[r2SCAN+rVV10] LiPd(101̄0)/YTaO₄(010) interface (remark: this method failed a lab check: work of separation): interfacial work of separation = 0.908 J/m2
[r2SCAN+rVV10] Ir₄Si₅(001)/LaSb₅O₁₂(101̄1) interface (remark: this method failed a lab check: work of separation): interfacial work of separation = 2.67 J/m2